{"formula": "gas-phase V(N(CH3)2)4 + OH -> V(CH3NCH2)(N(CH3)2)3 + H2O", "xc": "PW6B95-D3(BJ)//ωB97X-D3(BJ)", "remark": "the same calculation in ωB97M-V missed its lab check on transition metals' reaction enthalpies; a ground state's spin is unsure", "reaction enthalpy at 298 K [kJ/mol]": -154.6}
{"formula": "gas-phase ligand exchange Mo((CH3)3CN)2(N(CH3)2)2 + AlH3 → MoH((CH3)3CN)2(N(CH3)2) + AlH2(N(CH3)2)", "xc": "ωB97M-V//ωB97X-D3(BJ)", "remark": "not checked against measurements", "reaction enthalpy at 298 K [kJ/mol]": -50.3, "Gibbs energy of reaction at 100 °C and 1 bar [kJ/mol]": -56.3, "Gibbs energy of reaction at 200 °C and 1 bar [kJ/mol]": -59.1, "Gibbs energy of reaction at 300 °C and 1 bar [kJ/mol]": -62.0, "Gibbs energy of reaction at 400 °C and 1 bar [kJ/mol]": -65.1}
{"formula": "the gas-phase ligand exchange Cu(acac)2 + SiH(CH3)3 → CuH(acac) + Si(CH3)3(OC(CH3)(CHC(CH3)(O)))", "case": "acac: acetylacetonate", "xc": "PW6B95-D3(BJ)//ωB97X-D3(BJ)", "remark": "not checked against measurements", "reaction enthalpy at 298 K [kJ/mol]": 99.2}
{"formula": "the gas-phase ligand exchange SiH(CH3)3 + Si(CH3)3(N(CH3)2) → SiH(CH3)2(N(CH3)2) + Si(CH3)4", "xc": "ωB97M-V//ωB97X-D3(BJ)", "remark": "not checked against measurements", "reaction enthalpy at 298 K [kJ/mol]": 1.0, "Gibbs energy of reaction at 100 °C and 1 bar [kJ/mol]": 3.2, "Gibbs energy of reaction at 200 °C and 1 bar [kJ/mol]": 3.8, "Gibbs energy of reaction at 300 °C and 1 bar [kJ/mol]": 4.4, "Gibbs energy of reaction at 400 °C and 1 bar [kJ/mol]": 5.0}
{"formula": "gas-phase ligand exchange between WH3Br2 and BH3 to form WH4Br and BH2Br", "xc": "ωB97M-V//ωB97X-D3(BJ)", "remark": "not checked against measurements; strong spin-orbit coupling is left out", "reaction enthalpy at 298 K [kJ/mol]": 66.4, "Gibbs energy of reaction at 100 °C and 1 bar [kJ/mol]": 58.8, "Gibbs energy of reaction at 200 °C and 1 bar [kJ/mol]": 56.5, "Gibbs energy of reaction at 300 °C and 1 bar [kJ/mol]": 54.1, "Gibbs energy of reaction at 400 °C and 1 bar [kJ/mol]": 51.6}
{"formula": "gas-phase ligand exchange between IrHF5 and AlH3 to form IrH2F4 and AlH2F", "xc": "PBE0-D3(BJ)//ωB97X-D3(BJ)", "remark": "not checked against measurements; a species has a lower, rearranged form; strong spin-orbit coupling is left out", "reaction enthalpy at 298 K [kJ/mol]": -312.6}
{"formula": "the gas-phase abstraction Sc(Me-amd)3 + OH → Sc(CH3NC(CH2)NCH3)(Me-amd)2 + H2O", "case": "Me-amd: N,N'-dimethylacetamidinate", "xc": "r²SCAN-D4//ωB97X-D3(BJ)", "remark": "the same calculation in ωB97M-V missed its lab check on transition metals' reaction enthalpies", "reaction enthalpy at 298 K [kJ/mol]": -95.9}
{"formula": "oxidative addition of SiH2Cl2 at the Rh centre of Rh(Me-amd)(CO) in the gas phase to yield Rh(Me-amd)(SiH2Cl)Cl(CO)", "case": "Me-amd: N,N'-dimethylacetamidinate", "xc": "r²SCAN-D4//ωB97X-D3(BJ)", "remark": "the same calculation in ωB97M-V missed its lab check on transition metals' reaction enthalpies", "reaction enthalpy at 298 K [kJ/mol]": -154.1}
{"formula": "the gas-phase protolysis Rh(C2H4)2Cp + PH3 → Rh(C2H4)2(PH2) + CpH", "xc": "ωB97M-V//ωB97X-D3(BJ)", "remark": "this method missed its lab check on transition metals' reaction enthalpies", "reaction enthalpy at 298 K [kJ/mol]": 119.8, "Gibbs energy of reaction at 100 °C and 1 bar [kJ/mol]": 110.1, "Gibbs energy of reaction at 200 °C and 1 bar [kJ/mol]": 107.0, "Gibbs energy of reaction at 300 °C and 1 bar [kJ/mol]": 103.7, "Gibbs energy of reaction at 400 °C and 1 bar [kJ/mol]": 100.4}
{"formula": "gas-phase ligand exchange between CrO2Cl2 and SiH2I2 to form CrO2ClI and SiH2ClI", "xc": "r²SCAN-D4//ωB97X-D3(BJ)", "remark": "not checked against measurements", "reaction enthalpy at 298 K [kJ/mol]": -23.6}
{"formula": "reaction of RhClI2 with HI to form RhI3 and HCl in the gas phase", "xc": "PBE0-D3(BJ)//ωB97X-D3(BJ)", "remark": "the same calculation in ωB97M-V missed its lab check on transition metals' reaction enthalpies; a ground state's spin is unsure", "reaction enthalpy at 298 K [kJ/mol]": -54.8}
{"formula": "reaction of SiCl(CH3)3 with HI to form SiClI(CH3)2 and CH4 in the gas phase", "xc": "ωB97M-V//ωB97X-D3(BJ)", "reaction enthalpy at 298 K [kJ/mol]": -79.0, "Gibbs energy of reaction at 100 °C and 1 bar [kJ/mol]": -79.6, "Gibbs energy of reaction at 200 °C and 1 bar [kJ/mol]": -79.4, "Gibbs energy of reaction at 300 °C and 1 bar [kJ/mol]": -79.1, "Gibbs energy of reaction at 400 °C and 1 bar [kJ/mol]": -78.6}